First-principles data

Na3LiNp3Se8 (R-3m) by r2SCAN+rVV10 => ⟨V_Bader⟩(Na) 9.6 Å^3, ⟨V_Bader⟩(Li) 4.1 Å^3, ⟨V_Bader⟩(Np) 20.2 Å^3, ⟨V_Bader⟩(Se) 37.8 Å^3